[r2SCAN+D3(BJ)] ordered HfS1.2Se0.8 [C2/m, #12], isolated sheet, 2 layers: calculated smallest valence-to-conduction band gap at the same k-point = 1.283 eV
[HSE] ordered CsCl0.75Br0.25(100) slab [I4/mmm, #139], 7.0 Å film: calculated smallest valence-to-conduction band gap at the same k-point = 5.393 eV
[HSE] PbSnS2(10-10) slab [P-3m1, #164], 11.9 Å film (remark: doubtful: the cells may differ in a second way, such as a distortion that only some of them made, so their differences needn't come from the stated change): calculated smallest valence-to-conduction band gap at the same k-point = 1.394 eV
[HISS] silicon monoselenide [Cmc21, #36], isolated sheet, 1 layer: calculated smallest valence-to-conduction band gap at the same k-point = 1.570 eV, mh* (harmonic average over directions) = 0.879 m_0